First-principles data

Ta3Ti2Ru7 [#164] by PET-OMat-S (machine-learned potential) (remark: doubtful: the cell and its end members may not have kept one structure) => enthalpy of mixing ΔH_mix from the P-3m1 end members Ti5Ru7 and Ta5Ru7 15.73 meV atom⁻¹